crystal, system, method, remark, energetically favored charge state with the Fermi level at the top of the valence band of amorphous In2O3 [e], stable charge state at the CBM of amorphous In2O3 [e]
C on O's site near the interface of amorphous HfO2 on amorphous In2O3, 2.3 Å into the amorphous In2O3 from interface 1, TASK, one site in one model; shallow levels aren't counted; includes a wider rearrangement of the stack; a lower state of another sort isn't counted, 6, 4